TiAu2Cu (P4/mmm)
functional: EAM (force field)
remark: doubtful: it relaxed to a cell whose proportions differ from the given one's by over 8%
lowest zone-centre optic mode frequency (negative when imaginary): 71.16 cm-1

Sc2CoSiGe (C2/m)
functional: DFT (r2SCAN)
bulk modulus B: 122 GPa

Sr3LaFe4O12 (Im-3m), neutral vacant Sr site, 40-atom supercell
functional: DFT (r2SCAN)
average displacement of first-nearest-neighbor atoms away from the defect site: 0.063 Å
max. displacement of host atoms: 0.064 Å

Sr2AuAg3Al4 (P-4m2), neutral He interstitial, 30-atom supercell, referenced to the pure elements
functional: hybrid DFT (HSE06)
remark: doubtful: it includes the strain energy of another functional's geometry
E_form: 1.5 eV

CoPt4Zn (P4/mmm), (110) surface, 7.7 Å film
functional: DFT-PBEsol
surface energy per unit area: 2.2 J m⁻²

PbBi2S4 (R-3m), neutral Bi self-interstitial, 28-atom supercell, referenced to the pure elements
functional: hybrid DFT (HSE06)
remark: doubtful: it includes the strain energy of another functional's geometry
E_form: 2.7 eV

NbAu2Zn3 (P4/mmm)
functional: DFT-PBEsol
lowest zone-centre optic mode frequency (negative when imaginary): 48.72 cm-1

(001)-oriented IrAl3 surface (Cmcm), d_slab = 4.2 Å
functional: MS-B86bl
WF: 4.3 eV

Sc4SbS4 (C2/m)
functional: DFT (r2SCAN)
volume: 22 A^3/atom

Ga2ScAlO6 (R3)
functional: DFT-PBEsol
formation energy from the elements: -2.6 eV atom⁻¹

Ti3TaAl8 (Amm2), neutral vacant Ti site (site 1 of 3), 36-atom supercell, referenced to the pure elements
functional: DFT-PBEsol
E_form: 2.0 eV

HfCu2Si2 (I4/mmm)
functional: DFT-PBEsol
average DOS within approximately ±0.4 eV of the Fermi level: 0.273 states/eV per atom

(111)-oriented Mg6In2N surface (Fm-3m), d_slab = 20.4 Å
functional: DFT (r2SCAN)
average DOS within approximately ±0.2 eV of the Fermi level: 0.395 states/eV per atom

Y3Co2, (0001)-cut slab, ~12 Å thick, outermost Y replaced by Er
functional: DFT (LDA)
magnetic moment: 0.5 μ_B/atom

InAlPAs (I2_12_12_1), neutral vacant Al site, 32-atom supercell, referenced to the pure elements
functional: r²SCAN+D3(BJ)-ATM
remark: doubtful: it includes the strain energy of another functional's geometry
E_form: 5.0 eV

Au3Cu5Sn8 (P-3m1)
functional: r²SCAN+D3(BJ)
average DOS within approximately ±0.4 eV of the Fermi level: 0.324 states/eV per atom

Zr2ScPt3Zn3 (Amm2)
functional: DFT (r2SCAN)
average DOS within approximately ±0.4 eV of the Fermi level: 0.642 states/eV per atom
G_Hill: 41.65 GPa
Hill-averaged Young's modulus: 114.3 GPa
alloy formation enthalpy from the P-62m parent compounds ScPtZn and ZrPtZn: 3.105 meV atom⁻¹
Voigt-Reuss-Hill Poisson ratio ν_VRH: 0.372
isotropic aggregate VP: 4.358 km s⁻¹

Ta6NbVC4 (P3m1), neutral vacant C site (site 2 of 4), 48-atom supercell, referenced to the pure elements
functional: r²SCAN+D3(BJ)-ATM
remark: doubtful: it includes the strain energy of another functional's geometry
E_form: 3.2 eV

InAl3AsSb3 (Pm), neutral In vacancy, 32-atom cell
functional: DFT (r2SCAN)
average displacement of first-nearest-neighbor atoms away from the defect site: -0.325 Å
max. displacement of host atoms: 0.529 Å

NaCrF6 (R-3), Cr-site vanadium, substitution level 1/4
functional: DFT-PBEsol
cell parameter a: 5.669 Å
unit-cell edge length c: 14.13 Å
average distance from the dopant site to its 6 nearest neighbors: 1.781 Å
relative variation of the volume per atom: 0.696 %

arsenopyrite-type iridium pernitride, Ir-site Sb, substitution level 1/16
functional: DFT-PBEsol
calculated electronic gap between occupied and empty levels: 0.174 eV

Si3CGe2 (Imm2)
functional: DFT (r2SCAN)
cell parameter a: 3.608 Å
b: 10.93 Å
unit-cell edge length c: 5.155 Å

(100)-oriented CaTl2I4 surface (C2/m), d_slab = 19.6 Å
functional: hybrid DFT (HSE06)
remark: doubtful: it includes the strain energy of another functional's geometry
surface energy per unit area: 0.0 J m⁻²

chalcopyrite zinc tin arsenide, Sn-site Mo, substitution level 1/8
functional: Hartree-Fock
calculated largest Eg near the Fermi energy: 6.002 eV
calculated electronic gap between occupied and empty levels: 6.002 eV
expt.: undoped ZnSnAs2 (chalcopyrite, I-42d): band gap = 0.73 eV (300 K)